Calculated properties

Calculations on the model's 51 N atoms bonded to three Si in the amorphous Si3N4 in a stack of a-Al$_2$O$_3$ on a-Si$_3$N$_4$ with PBEsol on HSE06 geometries (remark: atoms' shifts narrowly missed their lab check; one small model of the interface) yield a mean N 1s chemical shift (initial state) from the average binding energy in the bulk-like region of the amorphous Si$_3$N$_4$ of 0.02 eV, a lowest initial-state N 1s BE shift with respect to the average line position inside the a-Si$_3$N$_4$ of -1.12 eV and a highest N 1s core-level BE shift excluding final-state effects, referenced to the mean line inside the amorphous Si$_3$N$_4$ of 1.14 eV.